{"formula": "gaseous Hf(NEt2)⁺", "case": "singlet, cation of: (diethylamido)hafnium", "xc": "ωB97X-D3(BJ)", "zero-point energy [eV]": 3.789}
{"formula": "aqueous conversion of [Ru(C2O4)(H2O)4] (octahedral, singlet, ligand bound by 2 carboxyl O) to [Ru(C2O4)(H2O)5] (octahedral, singlet, ligand bound by 1 carboxyl O)", "case": "balanced by liquid water; ligand, in any protonation state: oxalate", "xc": "r2SCAN-D4/SMD//B3LYP-D4 with no outer waters", "remark": "not checked against measurements", "standard Gibbs energy change at 25 °C [kJ/mol]": 33.2}
{"formula": "Σ9 (114)[1-10] symmetric tilt grain boundary in fluorite CoSi2", "xc": "RPBE", "remark": "not checked against measurements; may include another fault beside the boundary; a lower structure may exist", "work of separation [J/m²]": 2.67}
{"formula": "clean NiSi(010) surface (indexed in Pnma with b as the shortest axis)", "case": "C atom (in CH3AlCl; bonded to 3 H and Al) of reacted AlMe2Cl (split into CH3AlCl (on Ni and Si) and CH3 (on Si)), coverage 0.89 per nm²", "xc": "r2SCAN+rVV10", "remark": "the thin slab distorts; the surface is metastable, as it has a lower form; other products may be lower", "bond length C-H [Å]": 1.09, "bond length C-Al [Å]": 1.94, "height above the adsorbate-free surface's top heavy atom [Å]": 3.6}
{"formula": "the aqueous cleavage of the In-N bond of [In(OH)3-NH2]⁻ (a cluster model of InN in an alkali) by OH⁻", "case": "3 further explicit waters, etchant at 1 mol/L, hydrolysis", "xc": "ωB97M-V/C-PCM//B3LYP-D4", "remark": "this method missed its lab check; continuum solvation is poor at so high a charge; the metal has fewer neighbors than in many solids, so may react far more easily than its film; the metal may hold too few waters; ωB97M-V's barriers on metals are below measured ones", "Gibbs energy barrier at 25 °C (largest rise from the reactants or any minimum reached first) [kJ/mol]": 17.0, "log10 of the Eyring rate per bond in s⁻¹ (25 °C, 1 mol/L of etchant)": 9.8}
{"formula": "h-BN", "case": "P_{N}, with the pure elements as reservoirs", "xc": "rev-vdW-DF2 with HSE06 band edges", "remark": "not converged with the cell's size; not checked against measurements", "formation energy with Fermi level in mid gap [eV]": 5.33, "most stable charge with Fermi level in mid gap [e]": 0.00}
{"formula": "CNH adsorbed on Al/Sc-terminated Al3Sc(111)", "xc": "optB88-vdW//rev-vdW-DF2", "remark": "the same calculation in rev-vdW-DF2 missed its lab check", "formation energy (against CH4(g), NH3(g) and H2(g)) [eV]": 1.77}
{"formula": "a-InGaZnO (In:Ga:Zn = 1:4:1)", "case": "In atom (bonded to 5 O at 2.03 to 2.35 Å), defect-free, quenched sample 2", "xc": "r2SCAN meta-GGA", "remark": "such values missed their lab check, which had only other elements; a learned potential made the glass", "quadrupole coupling C_Q of ¹¹⁵In [MHz]": -300, "field-gradient asymmetry η": 0.30}
{"formula": "α-PbO2-type TiO2 with 1 Al for Ti and 1 F for O in 8 formula units", "case": "lowest arrangement found, stress-free", "xc": "DFT (PBEsol)", "remark": "the same calculation in r2SCAN+rVV10 missed its lab check; these methods wrongly put other TiO2 phases below rutile; the α-PbO2-type cell's phonons weren't tested", "energy relative to the rutile phase [meV per formula unit]": -6.0}
{"formula": "gas-phase dissociative ionization e⁻ + AlH(OEt) → AlH⁺ + OEt + 2 e⁻", "xc": "PBE0-D3(BJ)//ωB97X-D3(BJ)", "remark": "not checked against measurements; a structure keeps a stray imaginary mode", "thermochemical threshold energy at 0 K [eV]": 11.49}
{"formula": "I-atom loss on electron ionization of gaseous GeI4 (products: GeI3⁺ + I + 2 e⁻)", "xc": "CCSD(T)//ωB97X-D3(BJ)", "remark": "not checked against measurements", "thermochemical threshold energy at 0 K [eV]": 9.80}
{"formula": "beta-Si3N4", "sg": "P63/m", "case": "O on N's site next to O on N's site, charge 0, C1 symmetry, atom: the defect's O with the longer distance to its nearest Si, with 2 Si as neighbours", "xc": "r2SCAN meta-GGA", "remark": "the structure may be metastable in r2SCAN", "single-atom (Einstein) wavenumber (stiffest axis, with all other atoms held) [cm-1]": 924, "single-atom (Einstein) wavenumber (middle axis, with all other atoms held) [cm-1]": 500, "single-atom (Einstein) wavenumber (softest axis, with all other atoms held) [cm-1]": 308}
{"formula": "4H-SiC", "sg": "P63mc", "case": "O_{i}–N_{i} center, 4H polytype, charge 0, spin 1/2, about Cs symmetry", "xc": "HSE06 hybrid DFT", "remark": "this charge is never the stable one", "net spin on all the C atoms [electrons]": 0.37, "net spin on all the N atoms [electrons]": 0.37, "net spin on all the O atoms [electrons]": 0.07, "net spin on all the Si atoms [electrons]": 0.18}
{"formula": "gaseous FeF2(CO)3", "case": "name: tricarbonyldifluoroiron", "xc": "B2GP-PLYP-D3(BJ)//ωB97X-D3(BJ)", "remark": "not checked against measurements; a ground state's spin is unsure; spin-contaminated", "adiabatic electron affinity [eV]": 2.13, "anion vertical detachment energy [eV]": 3.38}
{"formula": "a 2-atom Al cluster on bare Si(100), with buckled dimers (p(2×2))", "case": "lowest form found, unreacted with the surface", "xc": "DFT (PBEsol)", "remark": "the same calculation in r2SCAN+rVV10 missed its lab check", "binding energy per atom against isolated adatoms (positive if bound) [eV]": 0.40, "energy to detach one atom as an isolated adatom [eV]": 0.80, "energy per atom relative to the bulk metal [eV]": 0.04, "binding energy per atom against free atoms (positive if bound) [eV]": 3.76}
{"formula": "beta-Ga2O3", "sg": "C2/m", "case": "Mg_{Ga}, on the Ga site with 6 O neighbours at a mean 2.00 Å, net spin 1 μB at charge 0 and 0 μB at charge -1", "xc": "HSE06 hybrid DFT", "remark": "this level is far from its measurements", "transition level above valence band (0/-1) [eV]": 0.79, "transition level below conduction band (0/-1) [eV]": 3.41, "expt.": "Ga2O3 (β, C2/m): defect level above the valence band = 1.1 eV (single crystal, for Mg, acceptor (0/-), level assumed equal to activation energy, resistivity activation energy)"}